Simulation summary

Within r²SCAN, monoclinic Ir3Nb2MgSb3 [Cc] is found to have a volume of 20.0 Å³/atom.
Within r²SCAN, orthorhombic BiGa2In4 [Cmmm] is found to have a volume of 25.5 Å³/atom.
Within r²SCAN, trigonal PuScBaO6 [P-31c] is found to have a volume of 16.6 Å³/atom.
monoclinic NpCeNa2Se4 [P2/m] was studied in r2SCAN+rVV10, where its volume equals 27.0 Å³/atom.
Within r2SCAN+rVV10, monoclinic UMg2Tl2S6 [C2/m] is found to have a volume of 24.7 Å³/atom.
Within r²SCAN, rhombohedral ZrSc2 [R32] is found to have a volume of 24.2 Å³/atom.
Within r2SCAN+rVV10, triclinic C12H11BrN2O2S [P-1] is found to have a volume of 10.6 Å³/atom.
hexagonal CuNiBaSi [P-6m2] was studied in r²SCAN, where its volume equals 20.4 Å³/atom.
Within r2SCAN+U+rVV10, TlMnSnBr5 [C2/c] is found to have a volume of 34.7 Å³/atom.
Within r²SCAN, Chevrel-phase Mo6CuSe8 is found to have a volume of 20.6 Å³/atom.
Ca3Al2TiO8 [P21] was studied in r²SCAN, where its volume equals 11.3 Å³/atom.
LaRu2Si [Cmcm] was studied in r²SCAN, where its volume equals 19.0 Å³/atom.
Within r2SCAN+U, CsNiScF6 [Imma] is found to have a volume of 16.5 Å³/atom.
Within r²SCAN, tetragonal Ga2Co5V [I4/mmm] is found to have a volume of 11.7 Å³/atom.
Ti2Ta4C3P3 [C2/c] was studied in r²SCAN, where its volume equals 13.1 Å³/atom.
Within r²SCAN, hexagonal Al3NiZr2 [P63/mmc] is found to have a volume of 16.6 Å³/atom.
Within r2SCAN+rVV10, triclinic Na2SnS3·7H2O [P-1] is found to have a volume of 11.8 Å³/atom.
Ba4TeSeS2 [P2/m] was studied in r2SCAN+rVV10, where its volume equals 36.0 Å³/atom.
cubic GaZnLa2 [Fm-3m] was studied in r²SCAN, where its volume equals 26.7 Å³/atom.
Ca5In2Sn [I4/mcm] was studied in r²SCAN, where its volume equals 32.5 Å³/atom.
Within r2SCAN+rVV10, tetragonal CdHg2MgSe4 [I-42m] is found to have a volume of 28.1 Å³/atom.
Within r²SCAN, hexagonal Zn2Ni6Fe [P-62m] is found to have a volume of 11.2 Å³/atom.
orthorhombic CoFrO2 [Cmcm] was studied in r2SCAN+U, where its volume equals 23.4 Å³/atom.
Within r²SCAN, orthorhombic Ga2Au10Ca [Fmmm] is found to have a volume of 18.9 Å³/atom.
LaFe2Al [R3m] was studied in r²SCAN, where its volume equals 20.6 Å³/atom.
orthorhombic InZnAu4 [Imma] was studied in r²SCAN, where its volume equals 18.1 Å³/atom.
Within r²SCAN, Zr6AuBi [Pm-3] is found to have a volume of 21.9 Å³/atom.
Within r²SCAN, tetragonal Ag3ZrHf [P4/nmm] is found to have a volume of 19.1 Å³/atom.
Within r²SCAN, Mg4PtAu [P4/mmm] is found to have a volume of 20.9 Å³/atom.
Within r2SCAN+U, rhombohedral FeTi2P3O12 [R-3c] is found to have a volume of 12.3 Å³/atom.
Within r²SCAN, orthorhombic Cu14NiMn [Amm2] is found to have a volume of 11.6 Å³/atom.
Within r²SCAN, tetragonal Al4Zn3Ba2Ge [P-4m2] is found to have a volume of 22.4 Å³/atom.